Simulation summary

According to DFT-r2SCAN, an O vacancy with added F near the interface of orthorhombic Hf0.5Zr0.5O2(100) on amorphous SiO2 (3.0 Å into the orthorhombic Hf0.5Zr0.5O2 from interface 1) (remark: one site in one model; a nearby site is lower; a lower state of another sort isn't counted; not checked against measurements) has a passivation reaction energy (negative if exothermic) exchanging atoms with F2 molecules, Fermi level at mid-gap of orthorhombic Hf0.5Zr0.5O2 of -5.19 eV and a passivation reaction energy (negative if exothermic) from HF, releasing 1/2 H2 (Fermi level at mid-gap of orthorhombic Hf0.5Zr0.5O2) of -2.38 eV.

At the HISS level, a Ge dangling bond (backed by three Ge) with added F near the interface of GeO2 on Ge(001) (model 2) (0.0 Å into the Ge from interface 2) (remark: one site in one model; the site was built around H, so may be tight; a lower structure may be missing; not checked against measurements) shows an energy change on passivation, with atoms exchanged with F2 molecules and the Fermi level at the centre of the germanium band gap (negative if energy is released) of -3.55 eV and a reaction energy for passivation by HF with release of 1/2 H2 (E_F at Ge mid-gap, negative = exothermic) of -0.51 eV.

According to DFT-r2SCAN, defect complex of an oxygen vacancy and an added fluorine atom near the a-La2O3/a-SiO2 heterointerface (6.1 Å into the amorphous La2O3 from interface 1) (remark: one site in one model; a nearby site is lower; a lower state of another sort isn't counted; a lower structure may be missing; includes a wider rearrangement of the stack; not checked against measurements) has a defect passivation energy, F2 molecule reference, mid-gap Fermi level of amorphous La2O3 (negative = energy released) of -5.61 eV and a DFT reaction energy of HF passivation with 1/2 H2 by-product, E_F at mid-gap in amorphous La2O3 (negative values exothermic) of -2.80 eV.

At the DFT-HSE06 level, an O vacancy with added 2 F near the interface of SiO2 on Si0.75Ge0.25(001) strained to Si (1.8 Å into the amorphous SiO2 from interface 1) (remark: one site in one model; its depth differs with its charge; not checked against measurements) shows a passivation reaction energy E_r (products minus reactants) using F2 molecules as the reference, with the Fermi level halfway between the Si0.75Ge0.25 band edges of -8.82 eV and a passivation reaction energy (negative if exothermic) from 2 HF, releasing H2 (Fermi level at mid-gap of Si0.75Ge0.25) of -3.01 eV.

At the HISS level, a V_As–2F complex near the Al2O3/As-terminated In0.5Ga0.5As(001) interface (1.1 Å into the In0.5Ga0.5As from interface 1, the upper As-terminated (001) face of In0.5Ga0.5As against Al2O3) (remark: one site in one model; not checked against measurements) shows a passivation reaction energy E_r (products minus reactants) using F2 molecules as the reference, with the Fermi level halfway between the In0.5Ga0.5As band edges of -9.96 eV and a passivation reaction energy (negative if exothermic) from 2 HF, releasing H2 (Fermi level at mid-gap of In0.5Ga0.5As) of -3.88 eV.

At the DFT-r2SCAN level, an As vacancy with extra F near the Ga-terminated GaAs(001)/Al2O3 interface (1.7 Å into the GaAs from interface 1, the upper cation-terminated (001) face of GaAs against Al2O3) (remark: one site in one model; the defect moves or rebonds away from this site; includes a wider rearrangement of the stack; a lower state of another sort isn't counted; its depth differs with its charge; not checked against measurements) shows a passivation reaction energy E_r (products minus reactants) using F2 molecules as the reference, with the Fermi level halfway between the GaAs band edges of -4.39 eV and a passivation reaction energy (negative if exothermic) from HF, releasing 1/2 H2, Fermi level at mid-gap of GaAs of -1.57 eV.